Calculated properties

At the LDA against the same mixture relaxed again level, Fe₄BP₂ (space group I4/mcm) (compare: mixture) shows a LDA decomposition energy (compound minus competing-phase mixture) of 109 meV per atom.
According to DFT-r2SCAN, the (102) MgGa₂SiP₄ surface (space group I4̄2m) (slab: large) has an E_ads(H) with this run's functional of -0.14 eV.
At the r2SCAN+rVV10 level, Mg₃TeSe₂ (space group Cmcm) shows a shear modulus G of 36 GPa and an E-modulus of 90 GPa.
According to DFT-r2SCAN, KNaY₂Zr₂O₈ (space group P4̄2₁m) has a shear modulus G of 47 GPa and an E-modulus of 120 GPa.
At the DFT-HSE06 level, CaYMgTaO₆ (space group Pc) shows a calculated band gap of 6.0 eV.
According to DFT-r2SCAN, HgGeF6 (space group R-3) has a magnetic moment per atom of 0.0 μ_B/atom.
According to DFT-r2SCAN, V4GaC3 (space group P63/mmc) has a magnetic moment per atom of 0.0 μ_B/atom.
According to DFT-r2SCAN, Mn3SnGe2 (space group P6/mmm) has an E_form of -0.1 eV per atom.
At the DFT-r2SCAN level, vanadium monosulfide (space group P6₃/mmc) shows a ρ of 4.40 g/cm3, a decomposition energy ΔE_d (compound minus competing phases) of -95 meV per atom and an atomization energy per atom of 5.13 eV per atom. As measured, VS (P63/mmc) has a density of 4.89 g/cm³ (hexagonal, theoretical density).
According to DFT-r2SCAN, Sr₄Ru₃O₁₂ (strontium ruthenium oxide) (space group R3̄) has a ρ of 5.93 g/cm3, a decomposition energy ΔE_d (compound minus competing phases) of -2 meV per atom, an atomization energy per atom of 5.23 eV per atom and an electronic DOS g(E_F) of 0.37 per eV per atom.
At the r2SCAN+rVV10 level, the (001) Na₃MgP₂O₆N surface (space group C222₁) (remark: the crystal distorts in a learned potential) shows an ionisation potential from a semi-local functional of 5.11 eV and a semi-local DFT electron affinity (EA) of 0.57 eV.
According to DFT-r2SCAN, the (021) K₂PdAs₂S₅ surface (space group Cmcm) (remark: perhaps lowered by a distortion) has an E_surf of 0.2 J/m2.
According to DFT-r2SCAN, the (210) surface of Pb6BiCuTi16O40 (space group P1) has an E_surf of 0.5 J/m2.
According to DFT-r2SCAN, Ni₅Te₃ (nickel telluride) (space group Pmmn) has a compression modulus of 98 GPa.
According to DFT-r2SCAN, LuAl₂₆B₅₄ (lutetium aluminum boride) (space group P6/mmm) has an average volume per atom of 9 Å³ per atom.
According to DFT-HSE06, K2ZnZrS4 (space group Cm) has a calculated band gap of 1.9 eV.